Simulation summary

compound & space group & theory & mean bond length at the V site for 3-fold coordination [Å] \\
\hline
orthorhombic VTi$_{3}$N$_{2}$ & Imma & r2SCAN meta-GGA & 2.013 \\
triclinic V$_{2}$NbTa$_{3}$N$_{3}$ & P1 & r2SCAN meta-GGA & 2.073 \\